| Crystal | Symmetry | Theory | Nearest neighbours (Cu–O) [Å] | Nearest neighbours (Pb–O) [Å] | Nearest neighbours (Sm–O) [Å] | Nearest neighbours (Sr–O) [Å] |
|---|---|---|---|---|---|---|
| Sr2Pb2SmCu3O8 | P4/mmm | r²SCAN+U | 1.86 | 2.14 | 2.44 | 2.57 |